| compound | symmetry | case | functional | remark | result |
|---|---|---|---|---|---|
| aqueous cleavage of the Sn-O bond of Sn(CH3)(OH)2-OSn(OH)2CH3 (a cluster model of a tin-oxo resist) by Cl⁻ | - | 3 additional explicit water molecules, 1 M etchant, pathway in which the metal first binds the incoming group | ωB97M-V/C-PCM//B3LYP-D4 | this method missed its lab check; includes the metal's uptake of water; the metal may hold too few waters; forms with a further bridge, which can be much lower, were left out | Gibbs energy of the reactant complex relative to the separated reactants (25 °C) -13.4 kJ/mol; Gibbs energy of the first transition state relative to the separated reactants (Sn-Cl forms, 25 °C) -11.5 kJ/mol; Gibbs energy of the second transition state relative to the separated reactants (Sn-O breaks, 25 °C) -4.8 kJ/mol; Gibbs energy of the product complex relative to the separated reactants (25 °C) -16.1 kJ/mol |
| SiO2(101) (α-cristobalite, 4.9 single silanols/nm²) | - | band of the O-H stretch of OH bonded to Hf (the 2nd highest in wavenumber of 3 such; one mode per cell) at the reacting site before the step Hf-O-H* + AlMe3 → Hf-O-AlMe2* + CH4 (earlier: HfCl4 binds at O-H and loses Cl as HCl, then H2O replaces the grafted group's Cl with OH, releasing HCl (three times)), cell area 1.6 nm² | r2SCAN+rVV10 | not checked against measurements | infrared intensity (per cell, field normal to the surface) 0.3 km/mol |
| amorphous indium gallium zinc oxide with an atomic ratio of In:Ga:Zn = 2:2:1 | - | O atom (neighbours Ga at 1.87 Å (which has 4 O), Zn at 1.97 Å (4 O), Zn at 2.07 Å (5 O), In at 2.36 Å (6 O)), quenched structure 7, no defects, broadening of 1 eV, energy axis shifted so the ZnO peak matches experiment | r2SCAN with half a core hole | not checked against measurements; a learned potential made the glass | peak cross-section of the O K-edge absorption (the only peak) 1.61 Mb |
| zinc-blende Si0.5Ge0.5 | F-43m | Fe_Si defect, an ordered alloy, charge 0, spin 2, about C3v symmetry, nucleus: Ge with 3 Si at 2.39 to 2.40 Å and 1 Fe at 2.47 Å, 2.47 Å from the atom with the most spin | DFT-HSE06 | - | net spin on the atom (in its Voronoi cell) -0.064 electrons; net s spin on the atom (in its PAW sphere) -0.002 electrons; net p spin on the atom (in its PAW sphere) -0.063 electrons; net d spin on the atom (in its PAW sphere) 0.005 electrons |
| aqueous cleavage of the Si-As bond of SiH2(OH)-AsH2 (a cluster model of arsenic-doped silicon) by water (helped by NH3) | - | microsolvated by 3 extra waters, 1 mol/L etchant, associative route, not the most favorable path found | LC-ωPBE-D3(BJ)/SMD//B3LYP-D4 | this method missed its lab check | Gibbs energy barrier at 25 °C (largest rise from the reactants or any minimum reached first) 55.1 kJ/mol |
| bare Ru(0001) | - | band of the umbrella of CH3 bonded to N (one mode per cell) at the reacting site after the step NMe2* → NMe* + CH3* (earlier: NMe2 is adsorbed alone), 1.0 nm² cell | rev-vdW-DF2 | such values missed their lab check in r2SCAN+rVV10; the product may have lower forms | harmonic wavenumber 1367 cm-1 |
| the transition state for diffusion of N into the W(110) surface | - | the most weakly bound atom of an adsorbed layer of 10.5 N atoms/nm² (6 per cell), with the others left on the surface, between its most stable site up to 2.15 Å deep and that 2.15 to 4.3 Å deep | rev-vdW-DF2 | - | height of N above the clean surface's top atoms -2.61 Å; distance from N to the nearest W 1.95 Å; distance from N to the nearest other N of the layer 3.99 Å; Bader charge of N -1.41 e |
| aqueous cleavage of the Ge-Ge bond of GeH3-GeH3 (a cluster model of germanium) by acid hydrolysis with H3O⁺ | - | explicit solvation by 3 extra waters, 1 molar etchant, direct channel, not via an adduct | PBE0-D3(BJ)/SMD//B3LYP-D4 | this method missed its lab check | Gibbs energy of the reactant complex relative to the separated reactants (25 °C) 31.1 kJ/mol; Gibbs energy of the transition state relative to the separated reactants (Ge-O forms, Ge-Ge breaks and 2 H transfers, 25 °C) 187.9 kJ/mol; Gibbs energy of the product complex relative to the separated reactants (25 °C) 51.0 kJ/mol |
| β-Si3N4(0001) with 6.0 NH2 and 6.0 NH per nm² | - | band of the bend of NH bonded to Hf and Si (one mode per cell) at the reacting site after the step N-H* + N-HfCl3* → (N)2HfCl2* + HCl (earlier: HfCl4 binds at N-H and loses Cl as HCl), 1.5 nm² cell | r2SCAN+rVV10 | not checked against measurements; the product may have lower forms | infrared intensity (per cell, field normal to the surface) 23 km/mol |
| wurtzite GaN | P63mc | Mn on Ga's site next to Sn on Ga's site, charge +1, spin 2, about C1 symmetry, nucleus: Mn with 4 N at 1.94 to 2.06 Å, part of the defect and with the most spin | DD-PBE0 on HSE06 geometries | not checked against measurements | quadrupole coupling eQVzz/h of ⁵⁵Mn 64.1 MHz |
| single Ag-for-Si substitution in the top atomic plane of the Mo/Si-terminated tetragonal MoSi2(110) slab | - | - | BEEF-vdW on rescaled rev-vdW-DF2 geometries | the same calculation in rev-vdW-DF2 missed its lab check on pure metals; reference state: run without spin, though it may be magnetic | segregation energy (from the like site 4.5 Å deep, negative if this site is favored) -2.67 eV |
| bare Mo(110) | - | band of the antisymmetric Si-F stretch of F bonded to Mo and Si (one mode per cell) at the reacting site before the step F* + SiF3* → SiF4 (earlier: SiF4 dissociates at its bond to F), 1.1 nm² cell | DFT-PBEsol | such values missed their lab check in r2SCAN+rVV10 | harmonic wavenumber 677 cm-1 |
| wurtzite zinc oxide | P63mc | Ag_Zn-F_O associate, charge +1, spin 1/2, about Cs symmetry, nucleus: Zn with 4 O at 1.96 to 1.99 Å, 3.25 Å from the atom with the most spin, mean of 2 alike | DD-PBE0 on HSE06 geometries | the isotropic part lacks core polarization | isotropic ⁶⁷Zn hyperfine coupling a -4.99 MHz; axial ⁶⁷Zn hyperfine coupling b (A∥ = a + 2b) -0.43 MHz |
| Cl-capped (001) face of silicon with 2×1 periodicity | - | band of the symmetric Si-Cl stretch of Cl bonded to Si (mixed with the Ge-Si stretch of Si bonded to three Cl and Ge; one mode per cell) at the reacting site after the step SiCl2(g) + Cl* → SiCl3* (at a surface Ge atom next to Ge), cell area 2.4 nm² | DFT-PBEsol | the product may have lower forms | mean length of the stretching bonds 2.041 Å |
| solid Gd(bipy)(hfac)3 | - | molecular crystal, space group P-1, 4 formula units per primitive cell, hypothetical packing copied from the Tb analogue, an ordered model of a disordered crystal | r2SCAN+rVV10//rev-vdW-DF2 | the same calculation in rev-vdW-DF2 missed its lab check on differences between like compounds | static sublimation energy (no vibrations) 198.1 kJ/mol; sublimation enthalpy at 298 K (estimated as the static energy minus 2RT) 193.1 kJ/mol |
| amorphous Ga-Zn-O with Ga:Zn = 1:1 | - | O atom (bonded to 3 Ga; 2.64 Å from the defect) at an O vacancy holding one H (charge +1; as H on metal; the missing O was bonded to 2 Ga and 1 Zn; nearest metals Ga at 1.8 Å, Zn at 2.0 Å, Ga at 3.1 Å, Ga at 3.5 Å and Zn at 3.6 Å) | DFT-r2SCAN | such values missed their lab check; a learned potential made the glass | quadrupole coupling C_Q of ¹⁷O 4.18 MHz; field-gradient asymmetry η 0.33 |
| SiH2I2* → SiH2I* + I* step on Si-terminated t-WSi2(112) at a CO precoverage of 9.6 nm⁻² | - | surface cell area 1.24 nm² | RPBE//rev-vdW-DF2 | the layer has a lower arrangement that the search missed; the barrier may be too high, as the path starts above the reactants' lowest state; the surface itself rearranges; counts from the reactant's rearranged layer; the top may be too high, as its layer is in a higher form than the reactant's; the search may have missed a lower arrangement of the layer; may include a further rebuilding of the surface; the layer is metastable; only an estimate, as no saddle converged; it binds differently on the clean surface | energy of the transition state less that on the clean surface, both relative to the gas 1.45 eV |
| the reaction Mo(NH2)(PF3)2* → Mo(NH2)(PF3)* + PF3* on Mo/N-terminated β-Mo2N(001) | - | - | rev-vdW-DF2 | this method missed its lab check; an earlier saddle may be higher; only an estimate, as no saddle converged | activation barrier from the adsorbed reactant 0.23 eV |
| an O vacancy near the interface of amorphous Al2O3 on ZnO(11-20) | - | 2.3 Å into the amorphous Al2O3 from interface 2, at a site bonded to 3 Al | DFT-HSE06 | one site in one model | net spin moment (charge state +1) 1 μB; shortest distance across the vacancy, Al-Al (charge state +1) 3.31 Å; largest Hirshfeld spin of one atom, on Al (charge state +1) 0.34 μB |
| diamond-cubic Ge | Fd-3m | Al on Ge's site next to interstitial O, at the measured lattice, charge -1, Cs symmetry, local vibrational mode: the 4th highest of 4, an asymmetric Ge-Al-Ge stretch | DFT-r2SCAN | - | harmonic wavenumber 390 cm-1 |
| gaseous PbO2 | - | name: lead dioxide | binary-encounter-Bethe (BEB) theory on G0W0 levels//ωB97X-D3(BJ) | not checked against measurements; too low, as an outer core shell is left out | total electron-impact ionization cross section at 100 eV 7.17 Å²; total electron-impact ionization cross section at 200 eV 5.85 Å²; total electron-impact ionization cross section at 500 eV 3.52 Å²; total electron-impact ionization cross section at 1000 eV 2.15 Å² |
| aluminum arsenide (AlAs) | F-43m | (110)[1-10] shear loading, all other σij = 0 | DFT-PBEsol | - | true shear stress (at 1.4% shear strain) 0.38 GPa; true shear stress (at 3.5% shear strain) 0.93 GPa; true shear stress (at 7% shear strain) 1.82 GPa; true shear stress (at 10.5% shear strain) 2.64 GPa; true shear stress (at 14% shear strain) 3.37 GPa; true shear stress (at 17.5% shear strain) 3.99 GPa |
| bare TiN (100) substrate | - | C atom (bonded to O and Ru, and to Ti of the surface; one of 2 alike) of intact adsorbed RuCpEt(CO)2, coverage = 0.86/nm2 | r2SCAN+rVV10 | - | bond length C-O 1.23 Å; bond length C-Ru 1.87 Å; bond length C-Ti (to the surface) 2.24 Å; height above the adsorbate-free surface's top heavy atom 2.0 Å |
| zirconium nitride (ZrN) | Fm-3m | vacancy-mediated Ca diffusion, Zr-site substitutional–vacancy pair, vacancy also on the Zr site | PBEsol on r2SCAN geometries | not checked against measurements; activation energies built on it missed their lab check | migration barrier (in all three dimensions) 4.62 eV; top of the highest hop in which the guest moves (above the lowest guest-vacancy pair) 3.41 eV |